Calculated properties

PET-MAD-S 1.6 (machine-learned potential) run on HgZnSeTe (P3m1), on the lattice of CdZnSeTe finished: lowest optical phonon at the zone centre (negative if imaginary) = 31.55 cm⁻¹
PBEsol run on ordered Ta0.5Nb0.5Co3 (P4/mmm, #123) finished: lowest optical phonon at the zone centre (negative if imaginary) = 140.5 cm⁻¹
MACE-MPA-0 (machine-learned potential) run on AgNa3O (Pm-3m, #221), -2.4% equibiaxial strain in (001) finished: lowest optical phonon at the zone centre (negative if imaginary) = 78.58 cm⁻¹
PET-MAD-S 1.6 (machine-learned potential) run on Pb3HgSe4 (R-3m) finished: lowest optical phonon at the zone centre (negative if imaginary) = 32.91 cm⁻¹
r2SCAN run on C6Si5Sn (P3m1, #156) finished: lowest optical phonon at the zone centre (negative if imaginary) = 94.84 cm⁻¹, mean electronic relative permittivity = 7.033
PET-OMat-S (machine-learned potential) run on IrPdNi2Si2Ge2 (Pm) finished: lowest optical phonon at the zone centre (negative if imaginary) = 90.65 cm⁻¹
PET-MAD-S 1.6 (machine-learned potential) run on Sb2Te3Y4 (P-43m, #215) finished: lowest optical phonon at the zone centre (negative if imaginary) = 38.47 cm⁻¹
GFN1-xTB (tight binding) run on h-boron nitride, +0.8% uniaxial strain parallel to [11-20] finished: lowest optical phonon at the zone centre (negative if imaginary) = 18.25 cm⁻¹
PBEsol run on Li2MgTa2O7 (I4/mmm) finished: lowest optical phonon at the zone centre (negative if imaginary) = -210.9 cm⁻¹, mean electronic relative permittivity = 4.634, long-wavelength refractive index (mean over directions) = 2.153, birefringence (extraordinary less ordinary index) = -0.083
PBE run on GaIr2Sb (P-6m2, #187) finished: lowest optical phonon at the zone centre (negative if imaginary) = 86.75 cm⁻¹
PBEsol run on Al2InO6Sc (R3, #146), +2% equibiaxial strain in (11-20), other strain components zero finished: lowest optical phonon at the zone centre (negative if imaginary) = 166.1 cm⁻¹
PBEsol run on MgZn2Te3 (P63mc), on the lattice of CdZn2Te3 finished: lowest optical phonon at the zone centre (negative if imaginary) = 19.98 cm⁻¹